First-principles data

PBEsol gives B substituting for Si at the Σ9 (221)[1-10] symmetric tilt grain boundary in diamond-cubic Si (charge -1, one solute atom per 1.33 nm²) (remark: not checked against measurements; no finite-size charge correction) a solute binding energy at the most stable site relative to a substitutional site in bulk Si, negative if bound of -0.15 eV.